Formula & Case & Theory & Remark & Result \\
\hline
Si(110) slab with the remaining surface sites capped by H atoms & reaction GeH3SiH3(g) → GeH2SiH3* + H* (dissociative adsorption) at two bonded surface atoms (bare Si and bare Si), cell area 1.25 nm² & r²SCAN+rVV10 & not checked against measurements & ΔE$_{ads}$ of the pre-reaction complex (negative when bound) -0.56 eV; ΔE$_{rxn}$ (separated reactants → product) -2.61 eV \\
α-cristobalite SiO2(101) with 4.9 Si-H per nm² & etch step (*O)3SiH + HCl(g) → (*O)2SiHCl + *OH (HCl breaking the Si-O back bond), cell area 1.63 nm² & RPBE//r²SCAN+rVV10 & not checked against measurements & ΔE$_{ads}$ prior to reaction (< 0 when bound) 0.07 eV; reaction energy ΔE$_{r}$ (product relative to isolated reactants) 1.14 eV; reaction energy at the most favourable site found (product relative to separated reactants) 0.49 eV \\